1. RuRh (space group P4/mmm): DFT (PBE) K<sub>0</sub> 287 GPa